Ni4CuPt3 (Pmm2) was studied in AM05, where its net moment equals 0.43 μB per atom.
Ni2UGe2 (I4/mmm) (+2% (100) biaxial strain) was studied in DFT (PBEsol), where its net moment equals 0.00 μB per atom.
ZnCoMn2 (F-43m) was studied in PBEsol+SOC (remark: not the ground state), where its net moment equals 1.75 μB per atom.
TiFeInO5 (P-1) was studied in DFT (r2SCAN), where its net moment equals 0.00 μB per atom.
PdCr2Te6 (P-31m) (uniaxial strain ε = +0.5% along [11-20]) was studied in rev-vdW-DF2, where its net moment equals 0.56 μB per atom.
Within DFT (PBEsol), InCrFCl2 (P4/mmm) (spins parallel) is found to have a net moment of 0.80 μB per atom.
AlZn7Eu2 (P-4m2) (uniaxial strain ε = +1% along [110]) was studied in hybrid DFT (HSE06), where its net moment equals 1.45 μB per atom.
Within MVS, MnWCaP2 (I-4m2) (uniaxial strain ∥ [100]: +2%, transverse dimensions constant) is found to have a net moment of 0.62 μB per atom.
Within DFT (r2SCAN), Cu2ScO4 (I41/a) (in the GdCu2O4 lattice) is found to have a net moment of 0.14 μB per atom.
Within optB86b-vdW, AuMn5 (Cmmm) is found to have a net moment of 0.00 μB per atom.
Within DFT (PBEsol), NiLiRb2F6 (Fm-3m) (FM state) is found to have a net moment of 0.10 μB per atom.
Within DFT-LDA, V3BaO8 (C2/m) is found to have a net moment of 0.08 μB per atom.